Calculated properties

With HSE06 hybrid DFT, we obtain for the As_Ga defect in zinc-blende GaAs (charge +1, spin 1/2, about Td symmetry, nucleus: As with 4 Ga at 2.45 to 2.46 Å, 3.94 Å from the atom with the most spin, mean of 12 alike) a ⁷⁵As nuclear quadrupole coupling constant of 9.56 MHz, an EFG asymmetry parameter η of 0.05, a spin-up minus spin-down electron count in the atom's Voronoi cell of 0.010 electrons, a s-orbital spin population in the atom's PAW sphere of 0.001 electrons and a Np↑ − Np↓ in the atom's PAW sphere of 0.004 electrons.